HSE06 run on Tl3Ag2SbTe4 (C2/m) finished: computed Eg (direct) = 0.69 eV
r2SCAN run on lead magnesium tungstate (R-3) finished: magnetic moment per atom = 0.00 μB/atom
r²SCAN, from the optical spectrum run on Hf3Rh5 (Pbam) finished: intraband plasma frequency = 3.04 eV
r²SCAN+U run on Bi7Ni2Fe3O18 (P3) finished: volume per atom = 12.9 Å^3/atom